First-principles data

| Crystal | Case | Method | Remark | ¹⁷O quadrupole coupling constant (C_Q) [MHz] |
|---|---|---|---|---|
| amorphous InGaZnO4 (cooled at 3 K/ps) | O atom (bonded to 1 Ga and 3 Zn; to 2 Ga and 2 Zn without the defect; 2.49 Å from the defect) at an O vacancy holding one H (charge -1; as H on metal; the missing O was bonded to 2 Ga and 2 Zn; nearest metals Zn at 1.3 Å, Zn at 1.6 Å, Ga at 2.3 Å, In at 2.8 Å and Ga at 3.2 Å) | HSE06 on r²SCAN geometries | such values missed their lab check; a learned potential made the glass; it may ionize in a larger cell; metals trap two of the electrons, and in HSE06 such forms are almost never as stable as charge +1 | 3.51 |